## monoclinic HfO2 (P21/c), Ti on Hf's site next to Zr on Hf's site, charge +1, spin 1/2, about C1 symmetry, nucleus: Ti with 7 O at 1.88 to 2.24 Å, part of the defect, 2.06 Å from the atom with the most spin
DD-PBE0 on HSE06 geometries results
remark: not checked against measurements
⁴⁷Ti QCC: 11.2 MHz

## antipolar orthorhombic (Pbca) HfO2 co-doped with 3.12 cat.% Ba and 6.25 cat.% Nb, stress-free, one quasi-random Hf29Nb2BaO64 cell
r²SCAN results
remark: not checked against measurements
min(apc, bpc, cpc): 5.024 Å
intermediate pseudocubic lattice constant: 5.085 Å
longest pseudocubic lattice parameter: 5.246 Å

## bond-cleaving attack of HF, accompanied by HCl, on the Si–N bond of the Si3N4 cluster model Si(OH)F2-NHSiH3 in water, 3 further explicit waters, etchant at 1 mol/L, its parts already together, associative path
ωB97M-V/SMD//B3LYP-D4 results
remark: this method missed its lab check; ωB97M-V's Si-N barriers are far below those from measured etch rates
Gibbs free energy barrier at 25 °C (largest rise from the reactants or any preceding minimum): 39.6 kJ mol⁻¹
per-bond log10 TST rate (rate in s⁻¹) for 1 M preassociated etchant at T = 25 °C: 5.9

## a 3-atom Mg cluster on bare TiC(100), unreacted with the surface
r2SCAN+rVV10 results
remark: this method missed its lab check
heaped or upright minus flat-lying energy difference: 0.84 eV

## clean Nb(110), ordered monolayer of the carboxylic acid C7H6O2 (R-COOH → RCOO* + ½ H2, R = phenyl), 3.72 molecules per nm², 2 per cell
rev-vdW-DF2 results
remark: this kind of calculation missed its lab check; a carboxylate has bent over, and binds through its carbon too
height of the monolayer's topmost atom above that of the uncoated surface, excluding hydrogen atoms: 5.3 Å

## zinc monoxide (ZnO), Na(Zn)-Cu(Zn) pair, charge -1, Cs symmetry, atom: the defect's Na, with 4 O as neighbours
r²SCAN results
Einstein frequency along the stiffest axis (all other atoms fixed): 282 1/cm
second-highest vibrational wavenumber from the single-atom partial Hessian (all other atoms frozen): 277 1/cm
ν̃_E (softest axis, all other atoms fixed): 272 1/cm

## InP (F-43m), Cu on In's site at the In core of the 30° Shockley partial, Burgers vector 1/6⟨112⟩, line along ⟨110⟩, glide plane (111), core structure: glide set, with its core atoms paired along the line, one defect per 16.7 Å of line
r²SCAN results
remark: not checked against measurements
0/-1 charge-state transition energy in the bulk crystal, away from the dislocation, referenced to the bulk valence band edge: 0.20 eV
-1/-2 charge-state transition energy in the bulk crystal, away from the dislocation, referenced to the bulk valence band edge: 0.51 eV

## the reaction SiHCl3* → SiCl3* + H* on Ni-terminated δ-Ni2Si(100) (axes b < a < c) precovered with 5.7 Cl per nm², 1.05 nm² cell
harmonic transition-state theory on optB88-vdW//rev-vdW-DF2 results
remark: the same calculation in rev-vdW-DF2 missed its lab check on clean surfaces' barriers; may be too fast, as any rise to the separated fragments isn't counted
log10 k_fwd (s⁻¹) at 200 °C: 11.2
log10 k_fwd (s⁻¹) at 300 °C: 11.5
log10 k_fwd (s⁻¹) at 400 °C: 11.8
log10 of the reactive sticking probability at 300 °C, assuming no blocking by the layer: 0.0

## monoclinic-phase HfO2(010) between two Mo(110) electrodes, Mo atom (bonded to 1 H at 1.78 Å and 10 Mo at 2.69 to 3.15 Å; bonded to the added H; in the electrode's outer plane) at H on O's site (1.8 Å into the monoclinic HfO2(010) from the electrode's outer plane) in a stack
PBEsol ΔSCF on r2SCAN geometries results
remark: atoms' shifts narrowly missed their lab check; one small model of the interface; atoms move off their sites
Mo 3d5/2 XPS peak position in binding energy (EF = 0, calibrated to one measured peak): 228.00 eV
Mo 3d core-level shift (CLS) referenced to the mean binding energy within the electrode in the absence of the defect: -0.18 eV
Mo 3d initial-state shift with respect to the average binding energy in the electrode interior of the defect-free stack: -0.13 eV
final-state contribution to the Mo 3d core-level shift relative to the mean line inside the electrode without the defect: -0.05 eV

## the reaction CH3NH* → CH3N* + H* on Al/Cu-terminated θ-CuAl2(101)
optB88-vdW//rev-vdW-DF2 results
remark: the same calculation in rev-vdW-DF2 missed its lab check
activation energy from the adsorbed reactant: 1.34 eV

## shorted MIM capacitor with a wurtzite Zn0.67Mg0.33O(0001) dielectric and Au(111) electrodes, 8 cation planes thick, ordered alloy with zigzag chains of the rarer cation, fcc Au strained to fit the film, abrupt single-domain model, planes counted from the interface that the polarization points away from
r2SCAN+rVV10 results
remark: not checked against measurements; an electrode reconstructed
cation ⟨q_Bader⟩ in cation layer 7: 1.40 e
cation ⟨q_Bader⟩ in cation layer 8: 1.33 e

## O vacancy with added 2 F near the interface of SiO2 on the polar faces of 4H-SiC, 3.1 Å into the amorphous SiO2 from interface 1, the Si face, (0001), of 4H-SiC against SiO2
HISS results
remark: one site in one model; its depth differs with its charge; not checked against measurements
ΔE_rxn of passivation by atom exchange with molecular F2 (< 0 if exothermic, mid-gap Fermi level in 4H-SiC): -10.30 eV
passivation reaction energy (negative if exothermic) from 2 HF, releasing H2 (Fermi level at mid-gap of 4H-SiC): -4.22 eV

## one C atom on free-standing pristine monolayer 1H-WS2
rev-vdW-DF2 on r2SCAN+rVV10 geometries results
remark: barely checked against measurements; a lower state that displaces an atom of the sheet isn't counted
binding energy Eb at the lowest-energy site (with respect to the isolated atom, positive for binding): 3.00 eV

## near-interfacial C_i defect in the Al2O3-on-4H-SiC(0001) structure, 0.6 Å into the amorphous Al2O3 from interface 2, the C face, (000-1), of 4H-SiC against Al2O3, bonded to 1 C + 1 O at charge +2, bonded to 1 Al + 1 C + 1 O at charge -4
HSE06 results
remark: one site in one model; shallow levels aren't counted; includes a wider rearrangement of the stack
stable charge state q at EF = EV (4H-SiC): 0.00 e
defect charge state with the Fermi level at the conduction band edge of 4H-SiC: -4 e

## A-type lanthanum sesquioxide, Fe(La) center, net spin 7 μB at charge +2 and 6 μB at charge +1
HISS results
configuration-coordinate difference ΔQ between the q = +2 and q = +1 equilibrium geometries: 5.22 amu^½ Å
largest atomic displacement between the +2 and +1 charge states: 0.59 Å

## c-diindium trioxide, Sn(In)-C(O) pair, charge 0, spin 1/2, on the In site with 6 O at a mean 2.18 Å, about C1 symmetry, nucleus: Sn with 5 O at 2.09 to 2.16 Å and 1 C at 2.12 Å, part of the defect, 2.12 Å from the atom with the most spin
r2SCAN on HSE06 geometries results
remark: the isotropic part lacks core polarization
isotropic component of the tin-119 hyperfine tensor: 523 MHz
anisotropic ¹¹⁹Sn hyperfine coupling constant b (A∥ = a + 2b): 9.02 MHz

## amorphous indium zinc oxide with an atomic In:Zn ratio of 1:2, O atom (bonded to 1 In and 3 Zn; 2.67 Å from the defect) at an O vacancy holding one H (charge -1; as H on metal; the missing O was bonded to 2 In and 2 Zn; nearest metals In at 1.9 Å, Zn at 2.1 Å, Zn at 2.1 Å, In at 2.2 Å and Zn at 3.5 Å)
r²SCAN results
remark: not checked against measurements; a learned potential made the glass; it may ionize in a larger cell; metals trap two of the electrons, and in HSE06 such forms are almost never as stable as charge +1; without the cell's charged background, about 0.2 eV higher per unit of positive charge; with the core hole its sign may differ
initial-state O 1s core-level shift (CLS) from the mean O binding energy in the defect-free film: 0.29 eV
O 1s binding energy shift without final-state effects, relative to the same atom in the absence of the defect: -0.13 eV

## amorphous indium zinc oxide with an atomic In:Zn ratio of 2:1, O atom (bonded to 2 In and 1 Zn; 3.08 Å from the defect) at an O vacancy holding two H (charge 0; as two H on metals; the missing O was bonded to 4 In; nearest metals In at 1.7 Å, In at 2.4 Å, In at 2.4 Å, In at 2.8 Å and Zn at 3.7 Å)
r²SCAN results
remark: such values missed their lab check; a learned potential made the glass; includes a lasting rearrangement of the glass
¹⁷O quadrupole coupling constant (C_Q): 4.52 MHz
asymmetry parameter of the nuclear quadrupole interaction: 0.53

## bare monoclinic ZrO2(001) slab, etch step *OH + *OH → *O + H2O(g) (H2O forming from OH and a neighbouring OH; once the site has reacted with 2 HF), 1.07 nm² cell
r2SCAN+rVV10 results
remark: not checked against measurements; a better way to the gas may need less; the surface is metastable, as it has a lower form
desorption energy E_des of the volatile product: 1.32 eV

## bond cleavage in HCOOH* yielding CHOH* and O* on the (110) facet of Mo after preadsorption of 2.3 C5H4Et per nm², 1.75 nm² cell
rev-vdW-DF2 results
remark: this method missed its lab check on clean surfaces' barriers
activation energy from the adsorbed reactant: 0.63 eV
reverse barrier height, Eb,rev, from products at infinite separation on the surface: 1.77 eV

## aqueous conversion of [WF2(OH)3(H2O)]⁻ (octahedral, triplet) to [WOF2(OH)]⁻ (square planar, singlet), balanced by liquid water
LC-ωPBE-D3(BJ)/SMD//B3LYP-D4 with no outer waters results
remark: not checked against measurements
standard free energy change ΔG° at 25 °C: 52.8 kJ mol⁻¹

## hydrogenated a-SiCN containing 21 atom % H (Si46N32C26H28 supercell), reaction Si-H + HCl → Si-Cl + H2 of one molecule with one Si-H bond, at one 1.49 Å bond picked for a low transition state and for a low product, with the attacked Si bonded to 1 H, 2 N and 1 C, and the leaving H to 1 Si
r2SCAN on r2SCAN+rVV10 geometries results
remark: not checked against measurements; the glass is a bond-switching model; this glass's gap and easiest reactions may be those of defects
ΔE(free molecule + empty glass → pre-reaction complex): 0.05 eV

## single Sc_Si defect in the first atomic layer of Co/Si-terminated CoSi2(110)
r2SCAN+rVV10 on rescaled rev-vdW-DF2 geometries results
remark: the same calculation in rev-vdW-DF2 missed its lab check on pure metals
energy to replace one silicon atom with scandium using the elemental solids as reservoirs: -0.62 eV
E_seg (vs. equivalent site 3.8 Å deep, negative when this site is preferred): -1.14 eV

## amorphous multicomponent oxide with In, Ga and Zn cations in a mole ratio of 1:1:2, nearest metal to an H on metal at an O vacancy holding two H (charge 0)
HSE06 on r2SCAN geometries results
remark: such values missed their lab check, which had only other elements; a learned potential made the glass; some sites include a lasting rearrangement of the glass
mean absolute nuclear quadrupole coupling constant C_Q of indium-115 across 7 sites where that atom is indium: 352 MHz
smallest absolute ¹¹⁵In quadrupole coupling constant C_Q among 7 sites where the atom is In: 202 MHz
upper end of the range of ¹¹⁵In C_Q magnitudes at 7 indium sites: 529 MHz
1σ spread in the magnitude of C_Q(¹¹⁵In) across 7 In sites: 117 MHz

## reaction Ni(EtCp)2* + H* → Ni(EtCp)* + EtCpH* on Al-terminated Ni2Al3(10-11), EtCpH: 1-ethylcyclopentadiene
r2SCAN+rVV10//rev-vdW-DF2 results
remark: the same calculation in rev-vdW-DF2 missed its lab check; the path may rise further; only an estimate, as no saddle converged
reaction barrier referenced to the separately adsorbed reactants: 1.11 eV

## In_i in amorphous LaAlO3, charge 0, mean over cells' lowest sites
DD-PBE0 on r2SCAN geometries results
remark: not checked against measurements; a learned potential made the glass; charge or spin leaves the guest in some cells
solution energy with a gas-phase In atom as reference: 0.45 eV

## anatase TiO2 (I41/amd), Cr on Ti's site, charge 0, spin 1, about C2v symmetry, nucleus: O with 1 Cr at 1.89 Å and 2 Ti at 1.95 to 1.99 Å, 1.89 Å from the atom with the most spin, mean of 2 alike
r2SCAN on HSE06 geometries results
remark: in a test radical the isotropic part was over 25% off the all-electron value
¹⁷O isotropic hyperfine coupling constant: 2.96 MHz
¹⁷O dipolar hyperfine coupling T (A∥ = a_iso + 2T): -3.09 MHz

## magnesium monoxide (MgO), Li(Mg) center, charge +1, spin 1, about Cs symmetry, nucleus: O with 6 Mg at 2.06 to 2.13 Å, 2.95 Å from the atom with the most spin, mean of 2 alike
HSE06 results
remark: HSE06, which gave the structure, may spread the hole too far
¹⁷O isotropic hyperfine coupling constant: -0.82 MHz
¹⁷O dipolar hyperfine coupling T (A∥ = a_iso + 2T): -3.00 MHz
quadrupolar coupling constant χ of oxygen-17: -0.79 MHz
nuclear quadrupole coupling asymmetry η: 0.44
site spin magnetisation (Voronoi-cell integration): 0.033 electrons
s-projected spin magnetization within the atom's PAW sphere: 0.001 electrons

## bilayer of a-ZrO2 on top of a-Al2O3, O atom (bonded to 1 H at 0.97 Å and 3 Zr at 2.17 to 2.66 Å; bonded to the added H; 2.0 Å into the amorphous ZrO2 from the interface) at interstitial H (charge +1; 2.4 Å into the amorphous ZrO2 from the interface) in a stack
r2SCAN ΔSCF on HSE06 geometries results
remark: atoms' shifts narrowly missed their lab check; one small model of the interface
core-level shift (CLS) of O 1s from its mean binding energy inside the pristine (defect-free) amorphous ZrO2: 1.45 eV

## amorphous InGaZnO4 surface model (OH coverage = 6.9 nm⁻²), band of the C-C stretch of CH3 bonded to C (mixed with the skeletal bend at SiH2 bonded to N and O; bend of OH bonded to Ga and In; the 4th highest in wavenumber of 4 such; one mode per cell) at the reacting site before the step O-SiH2(NHtBu)* + H2O → O-SiH2(OH)* + tBuNH2 (earlier: SiH2(NHtBu)2 binds at O-H and loses NHtBu as tBuNH2), 1.2 nm² cell
PBEsol results
remark: one small patch, and a learned potential made the glass
mean internuclear distance r of the bonds taking part in the stretch: 1.527 Å

## interstitial H defect near the a-SiO2/β-Ga2O3 interface with (-201) orientation, 1.6 Å into the amorphous SiO2 from interface 2, bonded to 1 O at charge +1, bonded to 1 Ga at charge -1, Fermi level at the VBM of β-Ga2O3, against H2 molecules
HISS results
remark: one site in one model; not checked against measurements
ΔEf, charge state -1: 4.70 eV

## CH3CH(CH3)NC(CH2)NCH(CH2)CH2* → CH3C(CH3)NC(CH2)NCH(CH2)CH2* + H* on the Ni/Si-terminated NiSi(010) surface (lattice parameters b < a < c)
harmonic transition-state theory on rev-vdW-DF2 results
remark: this method missed its lab check on barriers
log10 k_fwd (s⁻¹) at 200 °C: 4.3
log10 k_fwd (s⁻¹) at 300 °C: 6.0
log10 k_fwd (s⁻¹) at 400 °C: 7.2
log10 of the reverse rate constant in s⁻¹ at 300 °C, per site at unit coverages: 7.7